DFT results

clean InP(111)A-2×2, reaction AsH3(g) → AsH2* + H* (dissociative adsorption; AsH2 goes to the In atom and H to the P atom) at two bonded surface atoms (bare In and bare P), 1.80 nm² cell; r2SCAN+rVV10; new As-In bond length in the product 2.63 Å; new H-P bond length in the product 1.42 Å